DFT (r2SCAN) run on amorphous 2:1:3 indium-gallium-zinc oxide, O atom (bonded to 2 In and 2 Zn; 3.21 Å from the defect) at interstitial H (charge +1; as a hydroxyl; nearest metals Zn at 2.3 Å, Zn at 2.4 Å, Ga at 2.5 Å, In at 2.9 Å and In at 2.9 Å) (remark: such values missed their lab check; a learned potential made the glass) finished: C_Q (e²qQ/h) of ¹⁷O = -1.36 MHz, quadrupolar asymmetry parameter η_Q = 0.52